triclinic Zr₄Ti₃N₇ in P-1, Mo-on-Ti substitution (site 2 of 2), site fraction 1/6
functional: LDA
electronic DOS in a window of about ±0.4 eV centered on the Fermi energy: 0.372 states/eV per atom

cubic ZrPtIn in F-43m
functional: PBEsol+SOC
electronic DOS in a window of about ±0.4 eV centered on the Fermi energy: 1.168 states/eV per atom

monoclinic Rh₄Ge₃Si in Pm, Pb-on-Ge substitution (site 3 of 3), site fraction 1/12
functional: optB88-vdW
electronic DOS in a window of about ±0.4 eV centered on the Fermi energy: 0.444 states/eV per atom

tetragonal Hf₃Te₂ in I4/mmm, In-on-Hf substitution (10-fold site), site fraction 1/15
functional: r²SCAN+rVV10
electronic DOS in a window of about ±0.4 eV centered on the Fermi energy: 0.480 states/eV per atom

triclinic Ni₂Cu₁₃ in P-1
functional: SOGGA
electronic DOS in a window of about ±0.4 eV centered on the Fermi energy: 0.433 states/eV per atom

orthorhombic Fe₁₃InGa₂ in Amm2
functional: BEEF-vdW
electronic DOS in a window of about ±0.4 eV centered on the Fermi energy: 0.762 states/eV per atom
spin polarisation in the vicinity of the Fermi level: -35.61 %
maximum local spin moment: 2.558 μ_B

rhombohedral MnFe₅Ni in R3m, Co-on-Fe substitution (site 4 of 5), Co doping level: 5%
functional: GGA-PBEsol
remark: doubtful
electronic DOS in a window of about ±0.4 eV centered on the Fermi energy: 1.424 states/eV per atom
spin polarisation in the vicinity of the Fermi level: 1.99 %
net μ_spin per cell: 22.67 μ_B
maximum local spin moment: 1.873 μ_B

trigonal V₁₀Ge₇ in P-31m, In-on-Ge substitution (12-fold site), site fraction 1/14
functional: r²SCAN+SOC
electronic DOS in a window of about ±0.4 eV centered on the Fermi energy: 0.729 states/eV per atom

orthorhombic Ti₃Co₅ in Cmmm, W-on-Ti substitution (10-fold site), site fraction 1/12
functional: r²SCAN
remark: doubtful
electronic DOS in a window of about ±0.4 eV centered on the Fermi energy: 0.641 states/eV per atom
spin polarisation in the vicinity of the Fermi level: 15.85 %
net μ_spin per cell: 10.86 μ_B
maximum local spin moment: 1.597 μ_B

tetragonal Y₂MnPt₃Si₄ in P-4m2, Ni-on-Mn substitution, site fraction 1/4
functional: r²SCAN
electronic DOS in a window of about ±0.4 eV centered on the Fermi energy: 0.379 states/eV per atom
spin polarisation in the vicinity of the Fermi level: 4.14 %
net μ_spin per cell: 10.69 μ_B
maximum local spin moment: 3.601 μ_B

filled skutterudite ThPt₄Ge₁₂, Au-on-Pt substitution, site fraction 1/8
functional: OFR2
electronic DOS in a window of about ±0.4 eV centered on the Fermi energy: 0.425 states/eV per atom

trigonal La₃AuAl₃Si₂ in P31m
functional: GGA-PBEsol
electronic DOS in a window of about ±0.4 eV centered on the Fermi energy: 0.473 states/eV per atom

hexagonal Nb₂CSi in P6₃/mmc, Hf-on-Nb substitution, site fraction 1/16
functional: GGA-PBEsol
electronic DOS in a window of about ±0.4 eV centered on the Fermi energy: 0.389 states/eV per atom

Ba2FeTaO6 in P4/mmm, neutral O vacancy (next to 1 Fe and 1 Ta), 30-atom cell
functional: GGA-PBEsol
remark: not the ground state
electronic DOS in a window of about ±0.4 eV centered on the Fermi energy: 0.228 states/eV per atom
spin polarisation in the vicinity of the Fermi level: -61.18 %
net μ_spin per cell: 10.73 μ_B
maximum local spin moment: 3.346 μ_B

orthorhombic Hf₃Se in Cmcm, Nb-on-Hf substitution (15-fold site), site fraction 1/18
functional: TM
electronic DOS in a window of about ±0.4 eV centered on the Fermi energy: 0.674 states/eV per atom

monoclinic Mg₂La₃In in C2/m, Sn-on-In substitution, site fraction 1/4
functional: GGA-PBEsol
electronic DOS in a window of about ±0.4 eV centered on the Fermi energy: 0.933 states/eV per atom

rhombohedral MgY₄Zn₂Al in R-3m, Sc-on-Y substitution (14-fold site), site fraction 1/16
functional: r²SCAN
electronic DOS in a window of about ±0.4 eV centered on the Fermi energy: 0.760 states/eV per atom

rhombohedral MgNi₂AsO₆ in R3
functional: HSE
electronic DOS in a window of about ±0.4 eV centered on the Fermi energy: 0.172 states/eV per atom
spin polarisation in the vicinity of the Fermi level: 100 %
maximum local spin moment: 1.607 μ_B

orthorhombic Ce₂U₂B₃C₅ in Pmm2
functional: optB86b-vdW
electronic DOS in a window of about ±0.4 eV centered on the Fermi energy: 0.922 states/eV per atom

orthorhombic Mg₂Pd₃Cu₃ in Pmmm, neutral Mg-on-Cu antisite (next to 4 Cu, 4 Mg and 4 Pd), calculated in a cell of 32 atoms
functional: GGA-PBEsol
electronic DOS in a window of about ±0.4 eV centered on the Fermi energy: 0.245 states/eV per atom

monoclinic Sn₃Ge₃Si₂ in Pm, Tl-on-Sn substitution (next to 2 Ge, 1 Si and 1 Sn), site fraction 1/12
functional: GGA-PBEsol
electronic DOS in a window of about ±0.4 eV centered on the Fermi energy: 0.149 states/eV per atom

tetragonal Ba₂Au₃InGa₄ in P-4m2, neutral Ga-on-Au antisite (5-fold site), calculated in a cell of 30 atoms
functional: r²SCAN
electronic DOS in a window of about ±0.4 eV centered on the Fermi energy: 0.445 states/eV per atom

cubic W₃Mo in Fm-3m, Ta-on-W substitution (next to 8 W), site fraction 1/24
functional: HSE
remark: doubtful
electronic DOS in a window of about ±0.4 eV centered on the Fermi energy: 0.354 states/eV per atom

ScHf3Zn8 in P3m1, neutral Hf vacancy (next to 4 Hf and 12 Zn), 36-atom cell
functional: rev-vdW-DF2
electronic DOS in a window of about ±0.4 eV centered on the Fermi energy: 0.811 states/eV per atom